Task: estimate the r²SCAN result for MnCu2Ga (space group P4/mmm, tetragonal) (remark: not the ground state).
Answer: magnetic moment 0.90 μB/atom

Q: What does GGA-PBEsol give for Co2VSi3 (space group P-4m2, tetragonal)?
A: The average volume per atom is 12.8 Å³ per atom.